{"formula": "amorphous InGaZnO4 (cooled at 270 K/ps)", "case": "Zn atom (neighbours O at 1.93, 2.01 and 2.02 Å; H at 1.65 Å; nearest metal Zn at 2.98 Å; 1.65 Å from the defect) at an O vacancy holding one H (charge +1; as H on metal; the missing O was bonded to 1 In and 2 Zn; nearest metals Zn at 1.8 Å, In at 2.2 Å, Zn at 2.3 Å, In at 2.8 Å and Ga at 3.1 Å)", "xc": "LAK ΔSCF on r2SCAN geometries", "remark": "not checked against measurements; a learned potential made the glass; includes a lasting rearrangement of the glass; without the cell's charged background, about 0.2 eV higher per unit of positive charge", "core-level Zn 2p binding-energy shift (relative to its element's mean in the defect-free film) [eV]": 0.29}